Simulation summary

crystal	system	method	remark	result
SiH3 on the Ni/Si-terminated (111) surface of NiSi at an initial CO coverage of 8.6 nm⁻²	A = 1.16 nm²	rev-vdW-DF2	the surface itself rearranges; the layer rearranges into a higher form than its reference, and a lower one may exist	shortest bond from adsorbate Si to surface Si 2.38 Å; Si–H bond length in the adsorbate 1.49 Å
SiH3SiH2 adsorbed on Si-terminated Mo3Si(110) precovered with 17.7 F per nm²	A = 1.35 nm²	rev-vdW-DF2	the surface itself rearranges; the layer rearranges into a higher form than its reference, and a lower one may exist; an adsorbed state may be short-lived	shortest bond from adsorbate Si to surface Si 2.46 Å; length of the longest Si-H bond within the adsorbed species 1.50 Å; length of the Si–Si bond in the adsorbed state 2.35 Å
SiHCH3 bound to the Si-terminated (210) face of HfSi (unit cell with b < c < a)	-	rev-vdW-DF2	-	shortest bond from adsorbate Si to surface Si 2.42 Å; shortest Si–Hf bond length between adsorbate and surface 2.65 Å; shortest H–Hf bond length between adsorbate and surface 2.07 Å; C–H bond length in the adsorbate 1.10 Å; C–Si bond length in the adsorbate 1.89 Å; Si–H bond length in the adsorbate 1.61 Å
SiHCl2 adsorbed on Si-terminated C54-TiSi2(111) precovered with 5.9 I per nm²	1.36 nm² cell	rev-vdW-DF2	the surface itself rearranges; an adsorbed state may be short-lived; the layer has a lower arrangement that the search missed	shortest bond from adsorbate Si to surface Si 2.42 Å; length of the longest Cl-Si bond within the adsorbed species 2.08 Å; Si–H bond length in the adsorbate 1.49 Å
SiH3SiH2 adsorbate on the Si termination of NbSi2(10-12) with an existing N(CH3)2 adlayer (3.9 N(CH3)2 nm⁻²)	A = 1.53 nm²	rev-vdW-DF2	the surface itself rearranges; the layer rearranges into a higher form than its reference, and a lower one may exist; an adsorbed state may be short-lived	shortest bond from adsorbate Si to surface Si 2.29 Å; shortest Si–Nb bond length between adsorbate and surface 2.67 Å; shortest H–Nb bond length between adsorbate and surface 1.86 Å; length of the longest Si-H bond within the adsorbed species 1.80 Å; length of the Si–Si bond in the adsorbed state 2.51 Å
SiH3SiHSiH3 adsorbed on Si-terminated NiSi2(111) precovered with 5.2 CH2CHCH2 per nm²	1.15 nm² cell	rev-vdW-DF2	the surface itself rearranges; the layer has a lower arrangement that the search missed; the search may have missed a lower arrangement of the layer	shortest bond from adsorbate Si to surface Si 2.51 Å; length of the longest Si-H bond within the adsorbed species 1.50 Å; length of the Si–Si bond in the adsorbed state 2.38 Å
SiF2 adsorbed on silicon-terminated ZrSi2(021) (lattice axes c < a < b)	-	rev-vdW-DF2	-	shortest bond from adsorbate Si to surface Si 2.40 Å; shortest Si–Zr bond length between adsorbate and surface 3.34 Å; F–Si bond length in the adsorbate 1.62 Å
SiHI2 adsorbed on the Br-precovered (6.5 nm⁻²), Si-terminated (112) surface of tetragonal MoSi2	A = 1.24 nm²	rev-vdW-DF2	the surface itself rearranges; the layer rearranges into a higher form than its reference, and a lower one may exist; the layer has a lower arrangement that the search missed	shortest bond from adsorbate Si to surface Si 2.39 Å; length of the longest I-Si bond within the adsorbed species 2.48 Å; Si–H bond length in the adsorbate 1.49 Å